DFT results

With AM05+U, we obtain for Li₂US₃ in C2/m a theoretical occupied-unoccupied gap of 0.000 eV.